When orthorhombic Ir₁₁Zn₆B₅ (Pmm2, #25) is calculated with DFT-r2SCAN, the volume per atom is 12 Å³/atom.